Simulation summary

formula, system, method, remark, work function of the adsorbate-covered surface [eV]
pristine Ta(110), "intact adsorbed aniline, coverage 0.81 per nm²", r²SCAN on r²SCAN+rVV10 geometries, -, 3.63
bare TiN(100), "intact adsorbed MeNH2, coverage 0.86 per nm²", r²SCAN on r²SCAN+rVV10 geometries, -, 2.17
pristine Cu(100), "reacted trisilylamine (split into H8NSi3 (on Cu) and H (on Cu)), coverage 0.99 per nm²", r²SCAN on r²SCAN+rVV10 geometries, other products may be lower, 4.02
pristine W(110), "intact adsorbed CF3COOH, coverage 0.88 per nm²", r²SCAN on r²SCAN+rVV10 geometries, -, 4.85
pristine Al(111), "adsorbed product of the step WCl5 → WCl4* + Cl*, coverage 0.91 per nm²", r²SCAN on r²SCAN+rVV10 geometries, the product may have lower forms, 5.07
Ru(0001) slab with an ordered (2×2) overlayer of O adatoms in threefold hcp positions (¼ monolayer), "intact adsorbed (3-aminopropyl)triethoxysilane, coverage 0.57 per nm²", r²SCAN on r²SCAN+rVV10 geometries, -, 3.79
pristine Co(0001), "reacted SnCl4 (split into Sn (on Co) and 4 × Cl (on Co)), coverage 1.19 per nm²", r²SCAN on r²SCAN+rVV10 geometries, other products may be lower, 4.84
pristine Mo(110), "intact adsorbed BH3, coverage 0.89 per nm²", r²SCAN on r²SCAN+rVV10 geometries, -, 4.56
adsorbate-free cubic-phase TaN(100) with structural distortion, "intact adsorbed BF3, coverage 0.65 per nm²", r²SCAN on r²SCAN+rVV10 geometries, "the thin slab distorts; the surface is metastable, as it has a lower form", 3.75